Compound & Symmetry & Method & Result \\
\hline
HfIrCu & Cmcm & DFT-PBEsol & energy of formation -0.6 eV per atom \\
MnHfC & P-62m, hexagonal & rSCAN & density of states within about 0.2 eV of the Fermi level 0.422 states/eV per atom \\